Computed values

Compound & Space group & Case & Theory & Magnetic-ion contribution to the states at the poorer edge of the DMFT gap (0 if there is no gap or a wide band sets it) [%] \\
\hline
Ge2 Mn1 Zr1 & Pbam, #55 & u: 6.3, j: 0.95, double counting: fixed, kelvin: 600 & r2SCAN+DMFT at 600 K with U = 6.3 eV, J = 0.95 eV and a fixed double counting & 0.00 \\
Ge3 Mn10 Sn3 & P$\bar{6}$2m, #189 & double counting: fixed, kelvin: 600 & r2SCAN+DMFT at 600 K with a fixed double counting & 0.00 \\
monoclinic Cr$_{3}$Te$_{4}$ & - & double counting: fixed, kelvin: 600 & r2SCAN+DMFT at 600 K with a fixed double counting & 0.00 \\
Co2HfGa & Fm-3m & double counting: fixed, kelvin: 600 & r2SCAN+DMFT at 600 K with a fixed double counting & 0.00 \\
Ca2 Co1 O6 Te1 & P2$_{1}$/c, #14 & double counting: following, kelvin: 600 & r2SCAN+DMFT at 600 K & 49 \\
Mn$_{3}$ZnN antiperovskite & - & double counting: fixed, kelvin: 600 & r2SCAN+DMFT at 600 K with a fixed double counting & 0.00 \\
CCTO (calcium copper titanate) & - & double counting: following, kelvin: 600 & r2SCAN+DMFT at 600 K & 39 \\
Co5 Ga1 Mn6 & Cmmm, #65 & double counting: fixed, kelvin: 600 & r2SCAN+DMFT at 600 K with a fixed double counting & 0.00 \\
Co1 Fe2 Sn1 & F$\bar{4}$3m, #216 & double counting: fixed, kelvin: 600 & r2SCAN+DMFT at 600 K with a fixed double counting & 0.00 \\
α-trititanium pentoxide & - & double counting: following, kelvin: 600 & r2SCAN+DMFT at 600 K & 0.00 \\